First-principles data

Formula	Symmetry	System	Theory	Remark	Surface formation energy [J m-2]
(10-10)-oriented SnIrLa surface	P-62m, hexagonal	19.3 Å thick	SG4	doubtful: it includes the strain energy of another functional's geometry	1.31
(110)-oriented AlLuSi surface	Cmcm, orthorhombic	14.7 Å thick	DFT (PBEsol)	-	1.66
Au2Sn3	P63/mmc	(0001) surface, 13.1 Å film	r2SCAN meta-GGA	-	0.54
ZrPdNiSn	F-43m	(110) surface, 4.5 Å film	SevenNet-0 (machine-learned potential)	-	0.99
(010)-oriented Al5AuPtLa surface	Imm2, orthorhombic	10.9 Å thick	DFT (PBEsol)	-	1.40
(11-20)-oriented NiCo3 surface	R-3m, rhombohedral	3.7 Å thick	r2SCAN meta-GGA	-	2.57
(111)-oriented SnRa2 surface	Fm-3m, cubic	14.7 Å thick	HSE06 hybrid DFT	-	0.28
(11-20)-oriented Cu3AgNi surface	R3m, rhombohedral	5.2 Å thick	PET-OMat-S (machine-learned potential)	-	1.42
BaAu2Sn	R-3m	(11-20) surface, 11.9 Å film	HSE06 hybrid DFT	doubtful: it includes the strain energy of another functional's geometry	0.56
(100)-oriented ordered Y2Si0.5Ge0.5S surface	I-4m2, tetragonal	5.6 Å thick	optB88-vdW	doubtful: it includes the strain energy of another functional's geometry	0.93
(001)-oriented ZnMg2O3 surface	P4/nmm, tetragonal	12.7 Å thick	rigid-ion Morse (force field)	-	1.05
(10-10)-oriented Pb3MgS4 surface	R-3m, rhombohedral	3.5 Å thick	DFT (PBEsol)	-	0.51
(001)-oriented CoTi surface	Cmcm, orthorhombic	7.9 Å thick	r2SCAN+rVV10	-	2.74
La4Y4Sc	I4/mmm	(001) surface, 5.1 Å film	r2SCAN meta-GGA	-	0.83
(001)-oriented IrSr2N2 surface	I4/mmm, tetragonal	18.6 Å thick	r2SCAN meta-GGA	-	0.77
(001)-oriented Pd2RhV2 surface	I4/mmm, tetragonal	9.4 Å thick	r2SCAN+D3(BJ)	doubtful: it includes the strain energy of another functional's geometry	1.83
(110)-oriented SnPd8 surface	I4/mmm, tetragonal	17.6 Å thick	r2SCAN meta-GGA	-	1.67
(100)-oriented PbB2Se4 surface	I422, tetragonal	14.8 Å thick	MACE-MPA-0 (machine-learned potential)	-	0.20
(110)-oriented AlRhRuSi surface	F-43m, cubic	6.2 Å thick	PET-MAD-S 1.6 (machine-learned potential)	-	2.01
(0001)-oriented Zn6RuCa2 surface	P-3m1, trigonal	11.6 Å thick	DFT (PBEsol)	-	0.93
NaBeP	P4/nmm	(100) surface, 7.5 Å film	vdW-DF3-opt1	-	0.71
(11-20)-oriented PbAgLa surface	P6_3mc, hexagonal	4.9 Å thick	r2SCAN meta-GGA	-	0.94
(11-20)-oriented KCs2I3 surface	P-3m1, trigonal	5.2 Å thick	PET-OMat-S (machine-learned potential)	-	0.11
(010)-oriented CuV5 surface	Cmmm, orthorhombic	12.0 Å thick	BEEF-vdW	doubtful: it includes the strain energy of another functional's geometry	2.94
(100)-oriented BiPd8Pt2 surface	C2/m, monoclinic	20.7 Å thick	DFT-LDA	doubtful: it includes the strain energy of another functional's geometry	2.56
(001)-oriented Ru6Ti5Sb surface	Immm, orthorhombic	19.6 Å thick	DFT (PBEsol)	-	2.98
FePt (iron platinum)	C2/m, monoclinic	(100) slab, 8.6 Å thick	CHGNet 0.3.0 (machine-learned potential)	-	0.68
(10-10)-oriented Al2AgCo surface	P-3m1, trigonal	9.8 Å thick	EAM (force field)	-	1.09
(11-20)-oriented In2AgNi2 surface	P-3m1, trigonal	8.6 Å thick	DFT (PBEsol)	-	1.15
(010)-oriented ReUB4 surface	Cmmm, orthorhombic	13.9 Å thick	DFT (PBEsol)	-	3.04
Fe2P2O7 (ferrous pyrophosphate)	C2/m, monoclinic	(010) slab, 11.9 Å thick	MACE-MPA-0 (machine-learned potential)	doubtful: the cells may differ in a second way, such as a distortion that only some of them made, so their differences needn't come from the stated change	0.80
(110)-oriented ordered PbSe0.75Te0.25 surface	P4/mmm, tetragonal	6.2 Å thick	DFT (PBEsol)	-	0.17